Calculated properties

| Crystal | System | Theory | Remark | Result |
|---|---|---|---|---|
| gaseous HC3N | name: cyanoacetylene | CCSD(T)//ωB97X-D3(BJ) | not checked against measurements | negative-ion vertical detachment energy 0.91 eV |
| gaseous CH2NH2 | name: aminomethyl radical | ωB97M-V//ωB97X-D3(BJ) | not checked against measurements; the ion is at best metastable | negative-ion vertical detachment energy 0.36 eV |
| gaseous Te(iPr)2 | name: diisopropyltellurium | ωB97M-V//ωB97X-D3(BJ) | not checked against measurements; spin-contaminated; the ion is at best metastable | vertical photodetachment energy of the anion (loosely associated fragments) 1.86 eV |
| gaseous Hthd | name: 2,2,6,6-tetramethyl-3,5-heptanedione (enol) | ωB97M-V//ωB97X-D3(BJ) | not checked against measurements; more diffuse functions might bind the anion more; the ion is at best metastable | negative-ion vertical detachment energy 0.18 eV |
| gaseous CoCp(CO)(N2) | name: carbonyl(cyclopentadienyl)(dinitrogen)cobalt | ωB97M-V//ωB97X-D3(BJ) | not checked against measurements; the double hybrid and the other functionals disagree; spin-contaminated; the ion is at best metastable | negative-ion vertical detachment energy 1.00 eV |
| gaseous SiMe3I | name: iodotrimethylsilane | PBE0-D3(BJ)//ωB97X-D3(BJ) | not checked against measurements; the ion is at best metastable | vertical photodetachment energy of the anion (loosely associated fragments) 2.98 eV |
| gaseous BH3(OH2) | name: aquatrihydridoboron | r2SCAN-D4//ωB97X-D3(BJ) | not checked against measurements; the ion is at best metastable | vertical photodetachment energy of the anion (loosely associated fragments) 0.82 eV |
| gaseous ZrF4(NH3) | name: amminetetrafluorozirconium | ωB97M-V//ωB97X-D3(BJ) | not checked against measurements; the ion is at best metastable | negative-ion vertical detachment energy 0.82 eV |
| gaseous FeO(OH) | name: hydroxooxoiron | B2GP-PLYP-D3(BJ)//ωB97X-D3(BJ) | not checked against measurements | negative-ion vertical detachment energy 2.07 eV |
| gaseous MoCl(CO)2 | name: dicarbonylchloromolybdenum | B2GP-PLYP-D3(BJ)//ωB97X-D3(BJ) | not checked against measurements | negative-ion vertical detachment energy 3.08 eV |
| gaseous OsO | name: osmium monoxide | ωB97M-V//ωB97X-D3(BJ) | not checked against measurements | negative-ion vertical detachment energy 2.12 eV |
| gaseous WCpH2 | name: (cyclopentadienyl)dihydridotungsten | CCSD(T)//ωB97X-D3(BJ) | not checked against measurements | negative-ion vertical detachment energy 1.19 eV |
| gaseous Se(iPr)Cl | name: chloro(isopropyl)selenium | B2GP-PLYP-D3(BJ)//ωB97X-D3(BJ) | not checked against measurements; spin-contaminated | negative-ion vertical detachment energy 2.91 eV |
| gaseous CoH | name: cobalt monohydride | CCSD(T)//ωB97X-D3(BJ) | not checked against measurements; a ground state's spin is unsure; spin-contaminated | negative-ion vertical detachment energy 0.77 eV |
| gaseous CH2ClI | name: chloroiodomethane | ωB97M-V//ωB97X-D3(BJ) | not checked against measurements; spin-contaminated | vertical photodetachment energy of the anion (loosely associated fragments) 3.20 eV |
| gaseous ZnEt2(PMe3) | name: diethyl(trimethylphosphine)zinc | B2GP-PLYP-D3(BJ)//ωB97X-D3(BJ) | not checked against measurements; the ion is at best metastable | vertical photodetachment energy of the anion (loosely associated fragments) 0.26 eV |